Computed values

| formula | symmetry | case | functional | result | experiment |
|---|---|---|---|---|---|
| ZnIn2Te2O10 | Pbcn | - | HSE06+D3 | volume 11.4 Å³ per atom | - |
| AlB2-type ThAl2 | - | - | DFT (PBE) | density 6.76 g/cm³; energy above competing phases -41 meV/atom; cohesive energy 4.83 eV/atom; states at Fermi level 0.20 per eV per atom | density 6.85 g/cm³ (AlB2 type, powder, X-ray density) |
| Dy3Cu4Ge4 | Immm | (114) surface | r2SCAN meta-GGA | work function 3.99 eV | - |
| Na4BaO3 | C2/m | - | r2SCAN meta-GGA | volume 16.2 Å³ per atom | - |
| Na8O3(O2) | Cmmm | - | r2SCAN meta-GGA | volume 13.8 Å³ per atom | - |
| SiO2: α-quartz with 1 O and 3 H added, and 1 Si removed, structure 5003ff | - | - | r2SCAN meta-GGA | energy from the start -0.28 eV | - |
| (110)-oriented SrPtP surface | P2_13 | - | r2SCAN meta-GGA | work function 2.30 eV | - |
| LaRuGe3 | I4mm | - | r2SCAN meta-GGA | density 7.63 g/cm³; energy above competing phases -41 meV/atom; cohesive energy 5.03 eV/atom; states at Fermi level 0.39 per eV per atom | - |